{"formula": "TaScSr2O6", "sg": "P4/mmm", "xc": "PBEsol", "ΔE_f [eV/atom]": -3.2}